Simulation summary

## Au5Ag6Cu in Immm
DFT (r2SCAN) results
density of states within about 0.4 eV of the Fermi level: 0.258 states/eV per atom

## YIrZn4 in F-43m, neutral Y-on-Zn antisite, 24-atom cell, from the pure elements
DFT (r2SCAN) results
formation energy: 3.52 eV